We ran MACE-MPA-0 (machine-learned potential) on In3Ga2AlN6 in Cm, #8 (strained +3.6% in shear between [001] and [010]) and found that its energy difference ΔE with respect to the unstrained lattice is 3.312 meV per atom and its τ is 2.173 GPa. When LiBiTi2O6 in R3, #146 (biaxial ε_∥ = -2%, (0001) plane) is calculated with SevenNet-0 (machine-learned potential), the energy difference ΔE with respect to the unstrained lattice is 6.857 meV per atom and the mean biaxial stress (tension positive) is -4.753 GPa. We ran rigid-ion Morse (force field) on Si2GeO6 in C222, #21 (+2% biaxial strain parallel to (010), zero out-of-plane strain) and found that its energy difference ΔE with respect to the unstrained lattice is 10.52 meV per atom and its mean biaxial stress (tension positive) is 5.463 GPa. When Ba2SrTi3O9 in Cmmm (+2% biaxial strain in the (001) plane) is calculated with SevenNet-l3i5 (machine-learned potential), the energy difference ΔE with respect to the unstrained lattice is 9.323 meV per atom and the mean biaxial stress (tension positive) is 5.634 GPa. We ran MACE-MPA-0+D3(BJ) (machine-learned potential) on In4TeSe2S in R3m, #160 (biaxial ε_∥ = -1.5%, (0001) plane) and found that its energy difference ΔE with respect to the unstrained lattice is 3.109 meV per atom and its mean biaxial stress (tension positive) is -1.132 GPa. We ran PBE on YAl3N4 in Cmmm, #65 (biaxial ε_∥ = +1.5%, (001) plane) and found that its energy difference ΔE with respect to the unstrained lattice is 6.804 meV per atom and its mean biaxial stress (tension positive) is 7.170 GPa. We ran rev-vdW-DF2 on ordered W0.5Mo0.5Te2 in Cm, #8 (uniaxially strained by -1.6% along [010]) and found that its energy difference ΔE with respect to the unstrained lattice is 2.588 meV per atom and its applied uniaxial stress (σ > 0 for tension) is -2.017 GPa. We ran r2SCAN on A15 triniobium aluminide (biaxial ε_∥ = +0.5%, (110) plane) (remark: doubtful) and found that its energy difference ΔE with respect to the unstrained lattice is -1.838 meV per atom. When zinc metasilicate (ZnSiO3) in Imm2, #44 (uniaxially strained by +2.4% along [100]) is calculated with rigid-ion Morse (force field), the energy difference ΔE with respect to the unstrained lattice is 4.300 meV per atom and the applied uniaxial stress (σ > 0 for tension) is 6.147 GPa. We ran MACE-MPA-0 (machine-learned potential) on ordered Ta0.25Nb0.75N in P-6m2, #187 (biaxial ε_∥ = +1.5%, (10-10) plane) and found that its energy difference ΔE with respect to the unstrained lattice is 9.812 meV per atom and its mean biaxial stress (tension positive) is 9.516 GPa. We ran LDA on PdNi3Sn4 in Pm, #6 (biaxial ε_∥ = +1%, (100) plane) (remark: doubtful) and found that its energy difference ΔE with respect to the unstrained lattice is 1.224 meV per atom. We ran PET-MAD-S 1.6 (machine-learned potential) on Pb2TiSnO6 in Fm-3m (+2% uniaxial strain along [110], other dimensions held) and found that its energy difference ΔE with respect to the unstrained lattice is 3.300 meV per atom and its applied uniaxial stress (σ > 0 for tension) is 3.973 GPa. We ran PBE on PbGeSi14 in P-42m, #111 (uniaxially strained by -0.8% along [001]) and found that its energy difference ΔE with respect to the unstrained lattice is 0.466 meV per atom and its applied uniaxial stress (σ > 0 for tension) is -0.846 GPa. We ran PET-OMat-S (machine-learned potential) on Ti3Ta5C4 in P3m1 (-2% biaxial strain in the (0001) plane) and found that its energy difference ΔE with respect to the unstrained lattice is 15.15 meV per atom and its mean biaxial stress (tension positive) is -9.274 GPa. We ran PET-MAD-S 1.6 (machine-learned potential) on TiPtSi2 in Pmn21 (+3% biaxial strain in the (001) plane) and found that its energy difference ΔE with respect to the unstrained lattice is 19.79 meV per atom and its mean biaxial stress (tension positive) is 6.449 GPa. We ran PET-OMAD-S (machine-learned potential) on In2GaAs3 in I-4m2, #119 (biaxial ε_∥ = -1.5%, (001) plane) and found that its energy difference ΔE with respect to the unstrained lattice is 2.990 meV per atom and its mean biaxial stress (tension positive) is -1.226 GPa. We ran LAK on Mg2Cd2Se3Te in Cm (+2.4% biaxial strain in the (001) plane) and found that its energy difference ΔE with respect to the unstrained lattice is 5.953 meV per atom and its mean biaxial stress (tension positive) is 1.354 GPa. When Cu2TlSe2O10 in C2/m, #12 (biaxial ε_∥ = -3%, (001) plane) is calculated with PBEsol (remark: doubtful), the energy difference ΔE with respect to the unstrained lattice is 5.137 meV per atom and the mean biaxial stress (tension positive) is -1.631 GPa. We ran SevenNet-l3i5 (machine-learned potential) on Al2PAs in P3m1 (-2.4% uniaxial strain along [0001], other dimensions held) and found that its energy difference ΔE with respect to the unstrained lattice is 5.661 meV per atom and its applied uniaxial stress (σ > 0 for tension) is -3.477 GPa. When Nb5N6 in P63/mcm (+3.6% uniaxial strain along [11-20], other dimensions held) is calculated with PBEsol, the energy difference ΔE with respect to the unstrained lattice is 21.27 meV per atom and the applied uniaxial stress (σ > 0 for tension) is 17.03 GPa. When HfTiO4 in P21212 (+1.5% shear strain between [100] and [010]) is calculated with MACE-MPA-0 (machine-learned potential), the energy difference ΔE with respect to the unstrained lattice is 0.840 meV per atom and the τ is 1.559 GPa. We ran PBE on InAlAsSb in Pmm2 (-1.2% biaxial strain in the (001) plane) and found that its energy difference ΔE with respect to the unstrained lattice is 2.286 meV per atom and its mean biaxial stress (tension positive) is -0.942 GPa. We ran CHGNet 0.3.0 (machine-learned potential) on an isolated sheet of TaWS4 (+4.5% uniaxial strain along the shortest lattice vector, other dimensions fixed) and found that its energy difference ΔE with respect to the unstrained lattice is 14.51 meV per atom and its uniaxial stress as force per unit width (positive for tension) is 3.319 N/m. When GeSiN2O in P21, #4 (biaxial ε_∥ = -0.75%, (100) plane) is calculated with PBE, the energy difference ΔE with respect to the unstrained lattice is 1.331 meV per atom and the mean biaxial stress (tension positive) is -1.692 GPa. When InGaAsSb in Cm, #8 (biaxial ε_∥ = +1%, (010) plane) is calculated with PBE, the energy difference ΔE with respect to the unstrained lattice is 1.718 meV per atom and the mean biaxial stress (tension positive) is 0.950 GPa. We ran MACE-MPA-0 (machine-learned potential) on Fe2CoPd3Ni2 in Pmmm, #47 (biaxial ε_∥ = +3%, (100) plane) and found that its energy difference ΔE with respect to the unstrained lattice is 13.20 meV per atom and its mean biaxial stress (tension positive) is 5.062 GPa. We ran MACE-MPA-0 (machine-learned potential) on MnFe2Co in Pmmm, #47 (uniaxially strained by -1.5% along [100]) and found that its energy difference ΔE with respect to the unstrained lattice is 0.944 meV per atom and its applied uniaxial stress (σ > 0 for tension) is -1.773 GPa. We ran PBEsol on TlInSeTe in Ima2, #46 (biaxial ε_∥ = -2%, (010) plane) and found that its energy difference ΔE with respect to the unstrained lattice is 4.851 meV per atom and its mean biaxial stress (tension positive) is -1.248 GPa. We ran Stillinger-Weber (force field) on CdZnSSe in P3m1, #156 (biaxial ε_∥ = -3%, (0001) plane) and found that its energy difference ΔE with respect to the unstrained lattice is 17.93 meV per atom and its mean biaxial stress (tension positive) is -4.130 GPa. We ran PET-OMat-S+D3(BJ) (machine-learned potential) on α-quartz silicon(IV) oxide in P3221, #154 (biaxial ε_∥ = +1.6%, (0001) plane) and found that its energy difference ΔE with respect to the unstrained lattice is 1.846 meV per atom and its mean biaxial stress (tension positive) is 1.464 GPa. When ScBiO3 in Cc, #9 (biaxial ε_∥ = -1.2%, (100) plane) is calculated with PBEsol, the energy difference ΔE with respect to the unstrained lattice is 2.687 meV per atom and the mean biaxial stress (tension positive) is -2.382 GPa. When Ca3CdO4 in Cmmm, #65 (uniaxially strained by -1% along [100]) is calculated with PET-OMAD-S (machine-learned potential), the energy difference ΔE with respect to the unstrained lattice is 0.670 meV per atom and the applied uniaxial stress (σ > 0 for tension) is -1.621 GPa.